Simulation summary

Q: What does r2SCAN give for a (310)-oriented surface of YCu9Sn2 [P4/mbm, no. 127]?
A: The specific surface energy is 1.4 J m-2.

Q: What does r2SCAN give for MoCr2MnAl2 [P4mm]?
A: The net magnetization is 0.2 Bohr magnetons per atom.

Q: What does r2SCAN+rVV10 give for Ag4SnTe5 [I-4]?
A: The crystal density is 6.22 g/cm3, the signed distance to the hull of all other phases (positive above) is 73 meV per atom, the cohesive energy per atom is 2.91 eV per atom and the N(E_F) is 0.53 per eV per atom.

Q: What does r2SCAN+U+rVV10 give for Mn7Sb10O18I8 [P-1, no. 2] (remark: the magnetic order is undecided)?
A: The maximum atomic magnetic moment μ_max is 4.19 μ_B, the saturation magnetic polarisation J_s is 0.06 T and the energy gain of the FM state over the most stable alternative spin configuration is -5 meV per magnetic atom.

Q: What does r2SCANh give for ordered Ag2CdSiTe0.25S3.75 [Cm, no. 8]?
A: The enthalpy of formation is -0.6 eV per atom.

Q: What does r2SCAN+rVV10 give for a (10-11)-oriented surface of Ti2SnO6 [P-31m, no. 162]?
A: The specific surface energy is 1.2 J m-2.

Q: What does r2SCAN give for Mo3S4 [R-3]?
A: The enthalpy of formation is -0.8 eV per atom.

Q: What does r2SCAN give for the (130) surface of Y4TeS2 [Cmcm]?
A: The WF is 2.8 eV.

Q: What does r2SCAN give for TmNi4Ge [Cmmm, no. 65]?
A: The V/N is 13 A^3/atom.

Q: What does r2SCAN give for a (100)-oriented surface of Ga2AlAsTe3 [P1, no. 1]?
A: The specific surface energy is 0.5 J m-2.

Task: estimate the r2SCAN+rVV10 result for a (010)-oriented surface of ordered GeTe0.25Se0.75 [Pmn21, no. 31].
Answer: specific surface energy 0.3 J m-2

Q: What does r2SCAN give for magnetoplumbite-type BaGa12O19?
A: The crystal density is 6.33 g/cm3 and the cohesive energy per atom is 4.99 eV per atom.